First-principles data

When a free-standing (-111) film of 6 cation layers cut from monoclinic (P21/c) Hf0.5Zr0.5O2 (Hf and Zr in alternate planes, with 2 H2O taken up on each face, doped with 2 La for Hf and 1 O vacancy per 44 Å² cell, dopants in the outermost cation layer at the face with the higher vacuum level before doping) is calculated with r²SCAN+rVV10 (remark: not checked against measurements; includes a lasting rearrangement of the host; sensitive to the arrangement of H), the mean Δ bond vector, doped vs undoped, cation layer 1 from the face with the higher undoped vacuum level is 0.54 Å, the mean Δ bond vector, doped vs undoped, cation layer 2 from the face with the higher undoped vacuum level is 0.10 Å, the mean Δ bond vector, doped vs undoped, cation layer 3 from the face with the higher undoped vacuum level is 0.03 Å, the mean Δ bond vector, doped vs undoped, cation layer 4 from the face with the higher undoped vacuum level is 0.01 Å, the mean Δ bond vector, doped vs undoped, cation layer 5 from the face with the higher undoped vacuum level is 0.01 Å and the mean Δ bond vector, doped vs undoped, cation layer 6 from the face with the higher undoped vacuum level is 0.00 Å.
We ran r²SCAN+rVV10 on a Pca2_1 ZrO$_{2}$ (100) slab in vacuum (6 cation layers) (polar axis [001], bare (1×2) slab, 2 Ga on Zr sites and 1 oxygen vacancy per 51 Å², dopants in the topmost cation layer) (remark: not checked against measurements; the doped film is only metastable) and found that its average change in bond vectors upon doping, cation layer 1 counted from the surface near the dopants is 0.63 Å, its average change in bond vectors upon doping, cation layer 2 counted from the surface near the dopants is 0.14 Å, its average change in bond vectors upon doping, cation layer 3 counted from the surface near the dopants is 0.05 Å, its average change in bond vectors upon doping, cation layer 4 counted from the surface near the dopants is 0.01 Å, its average change in bond vectors upon doping, cation layer 5 counted from the surface near the dopants is 0.01 Å and its average change in bond vectors upon doping, cation layer 6 counted from the surface near the dopants is 0.00 Å.